DFT results

Crystal & Case & Theory & Chlorine–silicon bond length to the surface before the kick [Å] & net atomic charge from Bader analysis of the Cl atom about to be kicked [e] \\
\hline
Si0.5Ge0.5(100)-(2×1) with one H on each dimer atom, then H replaced by Cl at 3.3 per nm² & recoil ejection of Cl from the surface, kick along the outward normal to the Cl atom, which has 1 Cl-Si bond to the surface and is outermost, 1.22 nm² cell at 0 K & r2SCAN meta-GGA & 2.07 & -0.75 \\